silver gallium telluride (AgGaTe2) [Aem2, #39] / PBEsol / energy per atom referenced to the I-42d atomic arrangement: 30.19 meV/atom